At the r²SCAN+rVV10 level, Na on Mo's site in 3R-MoS2 (space group R3m) shows a Na–S nearest-neighbour bond length for charge 0 of 2.57 angstrom, a distance of the Na atom from the lattice site, charge 0 of 0.07 angstrom, a Na–S nearest-neighbour bond length for charge -3 of 2.56 angstrom and a distance of the Na atom from the lattice site, charge -3 of 0.02 angstrom.